Calculated properties

Ti3Nb2Zn (Cmmm) was studied in HSE (remark: doubtful: it includes the strain energy of another functional's geometry), where its formation energy equals 0.0 eV/atom.